DFT results

Q: What does MACE-MPA-0 (machine-learned potential) give for MoAlB4 (P6/mmm)?
A: The VRH shear modulus G is 106.3 GPa, the polycrystalline Young's modulus (Hill) is 287.5 GPa, the elastic constant C$_{11}$ is 587.8 GPa, the elastic constant C$_{12}$ is 189.0 GPa, the elastic constant C$_{13}$ is 197.1 GPa and the elastic constant C$_{33}$ is 568.7 GPa.

Task: estimate the r2SCAN meta-GGA result for SrIr$_2$As$_2$ (I4/mmm, no. 139).
Answer: D$_{calc}$ 10.22 g cm⁻³, average nearest-neighbor distance 2.635 Å, cell parameter a 4.059 Å, length of lattice vector c 12.27 Å and mean bond length between the Ir site and its 4 nearest neighbours 2.464 Å

Q: What does HSE06 hybrid DFT give for NaAgMgSiTe4 (I-4)?
A: The computed direct band gap is 2.461 eV.

Task: estimate the DFT (PBEsol) result for CsK$_2$Au$_3$Bi$_2$ (R-3m, no. 166).
Answer: effective mass of electrons 0.15 m0

Task: estimate the r2SCAN meta-GGA result for Ti$_6$Ga$_2$C (P4/mmm, no. 123) (-2% [001] uniaxial strain).
Answer: density of states within about 0.2 eV of the Fermi energy 0.963 states/eV per atom, E$_{strained}$ − E$_{unstrained}$ 2.964 meV atom⁻¹ and uniaxial stress (tension positive) -3.100 GPa

Task: estimate the r2SCAN meta-GGA result for LuZr$_3$In$_2$ (P-3m1, no. 164).
Answer: bulk modulus K 91 GPa

Q: What does r2SCAN meta-GGA give for Ca$_2$Ni$_2$Ga (C2/m, no. 12)?
A: The average volume per atom is 19.3 Å3/atom.

Task: estimate the DFT (PBEsol) result for K$_3$ScNb$_2$O$_8$ (P-3m1, no. 164).
Answer: computed direct band gap 4.035 eV

Task: estimate the r2SCAN meta-GGA result for monoclinic Ga$_2$O$_3$ ((001) biaxial strain, ε = +1%).
Answer: largest O–ligand distance in the first coordination shell 2.090 Å and lattice strain Δd/d$_0$ of the (001) planes -0.601 %

Q: What does MACE-MPA-0 (machine-learned potential) give for Ru$_3$Co$_2$Al$_5$ (P2/m, no. 10)?
A: The lowest zone-center optical phonon frequency (negative if imaginary) is 135.3 cm⁻¹.

Q: What does r2SCAN+D4 give for Cs$_5$AgI$_4$ (I4/mmm, no. 139) (remark: doubtful: differences from other cells or methods may come from unequal k-meshes, smearings or other settings)?
A: The one-third of the trace of the high-frequency dielectric tensor is 2.990.

Q: What does DFT-LDA give for ZnBeSe2 (I-42d)?
A: The average volume per atom is 18.8 Å3/atom.